We ran DFT (r2SCAN) on the Ca2MoO5 (0 0 1) surface [C2] and found that its surface energy σ is 0.63 J/m².
We ran DFT (r2SCAN) on the (102) surface of In3AlP4 [I-42m] and found that its surface energy σ is 0.80 J/m².
We ran DFT (r2SCAN) on the (211) surface of Y2MnCrO6 [P21/c] and found that its surface energy σ is 1.45 J/m².
We ran DFT (r2SCAN) on the L12-ordered CoPt3 (1 1 1) surface and found that its surface energy σ is 1.73 J/m².
We ran DFT (r2SCAN) on the Ca2CoIrO6 (1 0 -1) surface [P21/c] and found that its surface energy σ is 1.29 J/m².
We ran DFT (r2SCAN) on the STi (11-20) surface [P-6m2] and found that its surface energy σ is 1.78 J/m².
We ran DFT (r2SCAN) on the AsTiZr (1 1 0) surface [I4/mmm] and found that its surface energy σ is 1.82 J/m².
When the In2Pt (1 1 1) surface [Fm-3m] is calculated with DFT (r2SCAN), the surface energy σ is 0.87 J/m².
We ran DFT (r2SCAN) on the As3Mn4 (1 0 -1) surface [C2/m] and found that its surface energy σ is 0.90 J/m².
When the orthorhombic S2Si (1 1 0) surface is calculated with r2SCAN+rVV10, the surface energy σ is 0.11 J/m².
When the I6K2Te (1 0 -1) surface [P21/c] is calculated with r2SCAN+rVV10, the surface energy σ is 0.19 J/m².
We ran DFT (r2SCAN) on the B2 AuMg (1 1 0) surface [Pm-3m] and found that its surface energy σ is 0.92 J/m².